First-principles data

When the gas-phase dissociation Cu(OEt)⁺ → Cu⁺ + OEt is calculated with ωB97M-V//ωB97X-D3(BJ) (remark: not checked against measurements; a structure keeps a stray imaginary mode), the dissociation energy at 0 K is 2.05 eV.

We ran ωB97M-V//ωB97X-D3(BJ) on bond cleavage in gaseous TiClBr3⁻ yielding TiClBr2⁻ and a neutral Br atom (remark: not checked against measurements; unsure, as CCSD(T) disagrees) and found that its dissociation energy at 0 K is 3.72 eV.

When the gas-phase dissociation W(NtBu)2⁺ → W(NtBu)⁺ + NtBu is calculated with ωB97M-V//ωB97X-D3(BJ) (remark: not checked against measurements), the dissociation energy at 0 K is 5.22 eV.

When the gas-phase dissociation GeEtCl3⁺ → GeEtCl2 + Cl⁺ is calculated with ωB97M-V//ωB97X-D3(BJ) (remark: not checked against measurements), the dissociation energy at 0 K is 6.86 eV.

When the gas-phase dissociation MoCl4(PMe3)2⁻ → MoCl3(PMe3)2⁻ + Cl is calculated with ωB97M-V//ωB97X-D3(BJ) (remark: not checked against measurements), the dissociation energy at 0 K is 4.28 eV.

We ran ωB97M-V//ωB97X-D3(BJ) on the gas-phase dissociation AlMe2(acac)⁻ → AlMe2⁻ + acac (acac: acetylacetonato) (remark: not checked against measurements) and found that its dissociation energy at 0 K is 5.71 eV.

We ran ωB97M-V//ωB97X-D3(BJ) on the gas-phase dissociation Sb(OH)2⁻ → Sb(OH)⁻ + OH (remark: not checked against measurements) and found that its dissociation energy at 0 K is 3.36 eV.

We ran ωB97M-V//ωB97X-D3(BJ) on the gas-phase dissociation SiMe2(nPr)⁻ → SiMe(nPr) + CH3⁻ (remark: not checked against measurements) and found that its dissociation energy at 0 K is 3.53 eV.

We ran ωB97M-V//ωB97X-D3(BJ) on the gas-phase dissociation SiCl2(OSiMe3)⁻ → SiCl(OSiMe3) + Cl⁻ (remark: not checked against measurements) and found that its dissociation energy at 0 K is 1.73 eV.

When the gas-phase dissociation ZrMeCl⁺ → ZrMe + Cl⁺ is calculated with ωB97M-V//ωB97X-D3(BJ) (remark: not checked against measurements; a ground state's spin is unsure), the dissociation energy at 0 K is 11.53 eV.

We ran ωB97M-V//ωB97X-D3(BJ) on the gas-phase dissociation GeMe3(OAc)⁻ (in loosely held pieces) → GeMe2(OAc) + CH3⁻ (remark: not checked against measurements; the ion is at best metastable) and found that its dissociation energy at 0 K is 2.70 eV.

We ran ωB97M-V//ωB97X-D3(BJ) on bond cleavage in gaseous Rh(O)H2⁻ yielding Rh(O)H⁻ and a neutral H atom (remark: not checked against measurements; a ground state's spin is unsure) and found that its dissociation energy at 0 K is 2.79 eV.